DFT results

r2SCAN+rVV10 run on GaAlSb2 [P-4m2], Rh on Al's site, an ordered alloy finished: shortest Rh–Sb separation, defect charge +1 = 2.55 Å, displacement of Rh from the lattice site in charge state +1 = 0.02 Å
transition-state theory on HSE06-D3(BJ)//r2SCAN+rVV10 run on Ge(100)-2×1 with both atoms of every dimer capped by a single H, reaction Ge-H* + WF6 → Ge-F* + WHF5 (ligand's swap with surface hydrogen), 1.28 nm² slab cell (remark: not checked against measurements; a higher saddle may lie on the way; the products lie above the transition state) finished: log10 of the rate in s⁻¹ per unoccupied site for gas-phase reactant at 1 Torr crossing the barrier at 100 °C = -7.7, log10 of the rate in s⁻¹ per unoccupied site for gas-phase reactant at 1 Torr crossing the barrier at 200 °C = -5.8, log10 of the rate in s⁻¹ per unoccupied site for gas-phase reactant at 1 Torr crossing the barrier at 300 °C = -4.6, log10 of the rate in s⁻¹ per unoccupied site for gas-phase reactant at 1 Torr crossing the barrier at 400 °C = -3.7, log10(k/s⁻¹) from the adsorbed state at 100 °C = -2.1, log10(k/s⁻¹) from the adsorbed state at 200 °C = 0.8
transition-state theory on r2SCAN+rVV10 run on Au/Pt(111) (single adatom, 1.5% biaxial compression) (remark: not checked against measurements; the program warned about an electronic state) finished: site-to-site jump frequency per path along the easiest direction at 25 °C = 1.1e+09 s⁻¹, site-to-site jump frequency per path along the easiest direction at 100 °C = 4.5e+09 s⁻¹, site-to-site jump frequency per path along the easiest direction at 250 °C = 2.3e+10 s⁻¹, site-to-site jump frequency per path along the easiest direction at 400 °C = 5.8e+10 s⁻¹
PBEsol + Kubo-Greenwood run on ditantalum nitride (Ta2N) [P-3m1], randomly distributed O_N substitutional defects, concentration 18% on the nitrogen sublattice, 6.1 per 100 sites overall, frozen ions, orientationally averaged (remark: the extrapolation to zero broadening is over 20% unsure) finished: residual resistivity ρ_0 = 20.1 μΩ-cm, residual electrical resistivity normalized by defect concentration = 3.3 μΩ cm per % of sites
HSE06 on r2SCAN geometries run on amorphous In-Ga-Zn-O (In:Ga:Zn = 3:1:1), O atom (bonded to 1 In, 1 Ga and 1 Zn; 2.43 Å from the defect) at interstitial H (charge -1; as H on metal; nearest metals In at 1.8 Å, In at 2.0 Å, Ga at 3.2 Å, Zn at 3.3 Å and Ga at 3.5 Å) (remark: such values missed their lab check; a learned potential made the glass; usually not the lowest form at this charge) finished: electric quadrupole coupling constant C_Q of the O-17 nucleus = 4.39 MHz
HSE06 run on antiferrodistortive strontium titanate, Co_Ti center, charge +1, spin 1, about C1 symmetry, nucleus: O with 1 Co at 1.86 Å, 1 Ti at 2.11 Å and 3 Sr at 2.65 to 2.75 Å, 1.86 Å from the atom with the most spin (remark: a lower, rearranged state exists; some of the distortion may be the host's own) finished: ¹⁷O HFC principal value A_ii (lowest in magnitude) = -11.8 MHz, oxygen-17 hyperfine interaction tensor eigenvalue with the middle absolute value = -17.5 MHz, ¹⁷O principal hyperfine coupling constant (largest in magnitude) = 20.2 MHz, core correction A_1c to the ¹⁷O Fermi-contact hyperfine coupling = -9.01 MHz
r²SCAN run on dimolybdenum carbide (Mo2C) [Pbcn], interstitial Cl (Cl_i) diffusion, Cl at the maximum of the energy profile for [001] diffusion, with 6 Mo and 4 C as neighbors finished: q_Bader(Cl) = -0.80 e, volume of the Cl atom's Bader basin = 13.6 Å³
HSE06 run on β-gallium oxide, Bi_Ga center, charge +1, spin 1/2, on the Ga site with 6 O at a mean 2.00 Å, about Cs symmetry, nucleus: O with 3 Ga at 1.89 to 2.12 Å and 1 Bi at 2.25 Å, 2.25 Å from the atom with the most spin, mean of 2 alike finished: isotropic ¹⁷O hyperfine constant A_iso = -47.5 MHz, anisotropic part b of the ¹⁷O hyperfine interaction (A∥ = a_iso + 2b) = -15.7 MHz, ¹⁷O quadrupole coupling constant = -2.06 MHz, asymmetry parameter of the electric-field-gradient (EFG) tensor = 0.42, ∫(ρ↑ − ρ↓) dV over the atom's Voronoi cell = 0.091 electrons, l = 0 projected spin population in the atom's PAW sphere = 0.006 electrons